Simulation summary

Calculations on Al$_{3}$In$_{4}$P$_{6}$Sb (space group Cm, monoclinic) (+4.5% shear, axes [001] and [010]) with HSE06 yield a nearest-neighbor distance averaged over all atoms of 2.435 Å, a smallest first-neighbour distance of aluminum of 2.365 Å and a largest Al–ligand distance in the first coordination shell of 2.623 Å.

With HSE06+D3(BJ), we obtain for Se$_{6}$SnTaTi (space group P3m1, trigonal) a formation energy from the elements of -0.83 eV/atom.